Simulation summary

With PET-MAD-S 1.6 (machine-learned potential), we obtain for monoclinic Zn₈Se₂Te₃S₃ in Pm an aggregate shear-wave velocity V_S of 2.378 km/s and a θ_D from elastic constants of 275.6 K.

With DFT-PBE, we obtain for monoclinic Ca₂Mg₄AsN₃ in Cm an aggregate shear-wave velocity V_S of 3.786 km/s and a θ_D from elastic constants of 498.4 K.

Calculations on monoclinic Mg₄ZnCdO₆ (magnesium zinc cadmium oxide) in Pm with DFT-r2SCAN yield an aggregate shear-wave velocity V_S of 4.327 km/s and a θ_D from elastic constants of 663.4 K.

Calculations on orthorhombic CaMg₃H₈ (calcium magnesium hydride) in Immm with PET-OMat-S (machine-learned potential) yield an aggregate shear-wave velocity V_S of 3.753 km/s and a θ_D from elastic constants of 552.6 K.

Calculations on monoclinic Ba₄Zn₂AsPBi₂ in Cm with PET-OMat-S (machine-learned potential) yield an aggregate shear-wave velocity V_S of 1.622 km/s and a θ_D from elastic constants of 165.1 K.

Calculations on monoclinic Ag₄Al₃InTe₈ (silver aluminum indium telluride) in C2 with PET-OMat-S (machine-learned potential) yield an aggregate shear-wave velocity V_S of 1.705 km/s and a θ_D from elastic constants of 178.7 K.

Calculations on monoclinic Pd₂TeSe₃ in P2₁ with DFT-PBE yield an aggregate shear-wave velocity V_S of 1.468 km/s and a θ_D from elastic constants of 163.6 K.

Calculations on monoclinic Zr₂TiSi₃O₁₂ in P2 with rigid-ion Morse (force field) yield an aggregate shear-wave velocity V_S of 2.315 km/s and a θ_D from elastic constants of 308.9 K.